Calculated properties

ωB97M-V/SMD//B3LYP-D4 predicts that the first transition state in the aqueous cleavage of the Si-Si bond of SiH3-SiH3 (a cluster model of silicon) by water (4 further explicit waters, in pure water, associative path; at this point: Si-O forms and 2 H transfers) has a Si-Si Wiberg bond order (bond to the leaving group) of 0.98, an intrinsic atomic orbital charge on the central Si of 0.51 e, an intrinsic atomic orbital charge on the leaving Si of 0.33 e and a Si-O Wiberg bond order (forming bond) of 0.29.

ωB97M-V/SMD//B3LYP-D4 predicts that the first intermediate in the aqueous cleavage of the Si-Si bond of SiH(OH)-Si on an edge of a ten-atom cage cut from silicon and capped with H, as on a (100) face (a cluster model of silicon) by water (helped by H3PO4) (3 further explicit waters, etchant at 1 mol/L, associative path; at this point: adduct) has a Si-Si Wiberg bond order (bond to the leaving group) of 0.75, an intrinsic atomic orbital charge on the central Si of 0.91 e and an intrinsic atomic orbital charge on the leaving Si of -0.14 e.

ωB97M-V/SMD//B3LYP-D4 gives the second transition state in the aqueous cleavage of the Si-Si bond of Si(OH)3-Si(GeH3)3 (a cluster model of SiGe) by HF2⁻ (3 further explicit waters, etchant at 1 mol/L, associative path; at this point: Si-Si breaks) (remark: the vibrations don't confirm a saddle) a Si-Si Wiberg bond order (bond to the leaving group) of 0.33, an intrinsic atomic orbital charge on the central Si of 1.85 e and an intrinsic atomic orbital charge on the leaving Si of -0.37 e.

ωB97M-V/SMD//B3LYP-D4 predicts that the intermediate in the aqueous oxidation of the Si-Si bond of SiHF-Si on an edge of a ten-atom cage cut from silicon and capped with H, as on a (100) face (a cluster model of silicon) by H2O2 with NH3 (3 further explicit waters, etchant at 1 mol/L, its parts already together, multistep oxidation; at this point: adduct) has a Si-Si Wiberg bond order (bond to the leaving group) of 0.89, an intrinsic atomic orbital charge on the central Si of 0.83 e, an intrinsic atomic orbital charge on the leaving Si of -0.02 e and a Si-O Wiberg bond order (new bond) of 0.45.